Simulation summary

r2SCAN+rVV10 gives chalcopyrite cadmium silicon diarsenide (I4̄2d, tetragonal) (temperature: 600) a κL along c at 600 K (r2SCAN-BTE) of 2.98 W m⁻¹ K⁻¹.
r2SCAN predicts that zincblende gallium monophosphide (F4̄3m, cubic) (temperature: 600) has a κL along c at 600 K (r2SCAN-BTE) of 42.35 W m⁻¹ K⁻¹.
r2SCAN predicts that cubic gallium monoarsenide (temperature: 600) has a κL along c at 600 K (r2SCAN-BTE) of 19.43 W m⁻¹ K⁻¹.
r2SCAN gives chalcopyrite zinc silicon diarsenide (I4̄2d, tetragonal) (temperature: 600) a κL along c at 600 K (r2SCAN-BTE) of 9.29 W m⁻¹ K⁻¹.
r2SCAN gives strontium calcium oxide (Sr₄CaO₅) (R3̄m, rhombohedral) (temperature: 600) a κL along c at 600 K (r2SCAN-BTE) of 3.29 W m⁻¹ K⁻¹.
r2SCAN+rVV10 gives gallium aluminum antimonide (GaAl₄Sb₅) (Imm2, orthorhombic) (temperature: 600) a κL along c at 600 K (r2SCAN-BTE) of 15.41 W m⁻¹ K⁻¹.